[DFT-r2SCAN] cubic yttrium oxide (#206), N at the O position (NO), net spin 1 μB at charge +4 and 2 μB at charge +3, in a metastable form at charge +3 (remark: it has rearranged away from the named sites; one charge is never the lowest (negative U); a lower electronic state was found; such values missed their lab check): ΔE_rel at q = +4, initial geometry q = +3 = 0.99 eV, Huang–Rhys factor S for relaxation in charge state +4 from the geometry of charge state +3 = 29, effective phonon energy ħΩ in charge state +4, along the +4/+3 configuration coordinate = 28 meV, ΔE_rel at q = +3, initial geometry q = +4 = 1.02 eV, Huang–Rhys factor S for relaxation in charge state +3 from the geometry of charge state +4 = 29, effective phonon energy ħΩ in charge state +3, along the +4/+3 configuration coordinate = 29 meV
[HISS] zinc-blende AlAs (F-43m), interstitial H, net spin 1 μB at charge 0 and 0 μB at charge -1 (remark: one charge is never the lowest (negative U); from an extrapolated curve; such values missed their lab check): ΔE_rel at q = 0, initial geometry q = -1 = 0.75 eV, Huang–Rhys factor S for relaxation in charge state 0 from the geometry of charge state -1 = 32
[DFT-HSE06] rutile tin dioxide (#136), Sn vacancy (VSn), net spin 0 μB at charge 0 and 1 μB at charge -1, in a metastable form at charge 0 (remark: the same atoms are lower as another defect; from an extrapolated curve; such values missed their lab check): ΔE_rel at q = 0, initial geometry q = -1 = 1.74 eV, ΔE_rel at q = -1, initial geometry q = 0 = 3.75 eV
[DFT-r2SCAN] bixbyite indium oxide, Ag at the In position (AgIn), on the In site with 6 O neighbours at a mean 2.19 Å, net spin 1 μB at charge +1 and 0 μB at charge 0, in a metastable form at charge +1 (remark: such values missed their lab check): ΔE_rel at q = +1, initial geometry q = 0 = 0.54 eV, Huang–Rhys factor S for relaxation in charge state +1 from the geometry of charge state 0 = 13, effective phonon energy ħΩ in charge state +1, along the +1/0 configuration coordinate = 31 meV, ΔE_rel at q = 0, initial geometry q = +1 = 0.66 eV, Huang–Rhys factor S for relaxation in charge state 0 from the geometry of charge state +1 = 17, effective phonon energy ħΩ in charge state 0, along the +1/0 configuration coordinate = 33 meV